[r²SCAN+rVV10] BuPO3H2 adsorbed on amorphous HfO2 with 6.7 OH per nm², coverage 0.42 per nm², intact (remark: one small patch, and a learned potential made the glass; at best metastable, as a reacted form is lower in r2SCAN+rVV10): shortest bond from adsorbate O to surface Hf = 2.23 angstrom, H-bond distance (shortest), adsorbate O-H donor, H···O acceptor = 1.47 angstrom, largest change in O-H bond length on adsorption = 0.084 angstrom, largest change in P-O bond length on adsorption = -0.051 angstrom